DFT results

Task: estimate the PBEsol on r2SCAN geometries result for one impact of a neutral 8 eV He atom on bare (100) face of W (incident along the normal, on a line that passes 0.55 Å from W at the top and 1.49 Å from W 1.5 Å below the top, slab at 0 K, at the moment of the greatest force on the projectile) (remark: not checked against measurements; one trajectory, not a mean).
Answer: relative potential energy (reference: substrate at rest, projectile far from the surface) 6.52 eV